Calculated properties

Compound  Symmetry  Case  Method  Result
TlRuCrO$_{6}$  P$\bar{3}$1m  -  PBEsol  density of states within about 0.4 eV of the Fermi level 0.611 states/eV per atom; spin polarisation near the Fermi level 29.81 %; largest spin moment on one atom 1.498 μB
Ti$_{2}$Mo$_{8}$AlNi  P$\bar{1}$  -  r²SCAN+rVV10  density of states within about 0.4 eV of the Fermi level 0.914 states/eV per atom
MnSn4  Fmmm  -  r²SCAN  density of states within about 0.4 eV of the Fermi level 0.487 states/eV per atom; largest spin moment on one atom 3.475 μB
VFeAs2  #26  spins up-down-up-down  r²SCAN  density of states within about 0.4 eV of the Fermi level 0.592 states/eV per atom; largest spin moment on one atom 2.441 μB